Computed values

1. gas-phase dissociative ionization e⁻ + Ti(NCO)(NMe2)3 → Ti(NMe2)3 + NCO⁺ + 2 e⁻: PBE0-D3(BJ)//ωB97X-D3(BJ) (remark: not checked against measurements) minimum energy thermochemically required for the reaction at 0 K 16.62 eV
2. amorphous Ga2O3, O atom (bonded to 3 Ga; 3.26 Å from the defect) at an O vacancy (charge +2; the missing O was bonded to 3 Ga; nearest metals Ga at 2.4 Å, Ga at 2.7 Å, Ga at 2.8 Å, Ga at 3.0 Å and Ga at 3.0 Å): LAK on r²SCAN geometries (remark: such values missed their lab check; a learned potential made the glass) C_Q(¹⁷O) 3.62 MHz
3. aqueous conversion of [Cu(CN)2(H2O)]⁻ (T-shaped, singlet, ligand bound by 2 C) to [Cu(CN)2]⁻ (linear, singlet, ligand bound by 2 C), balanced by liquid water; ligand, in any protonation state: cyanide: LC-ωPBE-D3(BJ)/SMD//B3LYP-D4 with no outer waters (remark: not checked against measurements) change in standard Gibbs free energy at 25 °C -7.1 kJ/mol
4. Cl diffusion along the coincidence interface of W(001) with TiN(001), lattices matched 8:9 by surface cells, in-plane rotation 45°, TiN lattice strained to fit by -0.2% and -0.2%: r2SCAN (remark: this method missed its lab check; an idealized interface) E_seg relative to the most stable bulk W site (negative = bound) -4.16 eV